{"compound": "Ta4 Tc1", "space_group": "No. 87", "method": "DFT (r2SCAN)", "shear modulus [GPa]": 85, "Young's modulus [GPa]": 226}
{"compound": "Cu1 In1 S5 Zn3", "space_group": "No. 1", "method": "r2SCAN+rVV10", "shear modulus [GPa]": 31, "Young's modulus [GPa]": 83}
{"compound": "Bi2 Sr1 Zn1", "space_group": "No. 139", "method": "DFT (r2SCAN)", "shear modulus [GPa]": 21, "Young's modulus [GPa]": 52}
{"compound": "As1 Na1 Te2 Zr2", "space_group": "No. 166", "method": "DFT (r2SCAN)", "shear modulus [GPa]": 33, "Young's modulus [GPa]": 83}
{"compound": "Cd1 Mg2 Te5 Zn2", "space_group": "No. 119", "method": "DFT (r2SCAN)", "shear modulus [GPa]": 17, "Young's modulus [GPa]": 45}
{"compound": "Hf3 Mg1 N4", "space_group": "No. 139", "method": "DFT (r2SCAN)", "shear modulus [GPa]": 189, "Young's modulus [GPa]": 455}
{"compound": "Al2 S5 Zn2", "space_group": "No. 4", "method": "r2SCAN+rVV10", "shear modulus [GPa]": 30, "Young's modulus [GPa]": 76}
{"compound": "N3 Sc2 Ti1", "space_group": "No. 164", "method": "DFT (r2SCAN)", "shear modulus [GPa]": 186, "Young's modulus [GPa]": 444}
{"compound": "Al1 Fe6 Ga2", "space_group": "No. 12", "method": "DFT (r2SCAN)", "shear modulus [GPa]": 57, "Young's modulus [GPa]": 152}
{"compound": "Bi2 Rh1 Zr6", "space_group": "No. 189", "method": "DFT (r2SCAN)", "shear modulus [GPa]": 61, "Young's modulus [GPa]": 156}
{"compound": "Hg1 Mg1 S1 Se1", "space_group": "No. 156", "method": "DFT (r2SCAN)", "shear modulus [GPa]": 16, "Young's modulus [GPa]": 44}
{"compound": "Gd2Hf2O7", "space_group": "Fd-3m", "method": "DFT (r2SCAN)", "shear modulus [GPa]": 101, "Young's modulus [GPa]": 257}
{"compound": "Ag2 Li2 Sb2 Sr1", "space_group": "No. 166", "method": "DFT (r2SCAN)", "shear modulus [GPa]": 26, "Young's modulus [GPa]": 64}
{"compound": "Ag1 Cl6 Rb2 Tb1", "space_group": "No. 225", "method": "r2SCAN+rVV10", "shear modulus [GPa]": 11, "Young's modulus [GPa]": 29}
{"compound": "Cu1 Mg14 O16 Zn1", "space_group": "No. 47", "method": "r2SCAN+U", "shear modulus [GPa]": 122, "Young's modulus [GPa]": 296}
{"compound": "Al2 Fe1 Se4", "space_group": "No. 164", "method": "r2SCAN+rVV10", "shear modulus [GPa]": 20, "Young's modulus [GPa]": 50}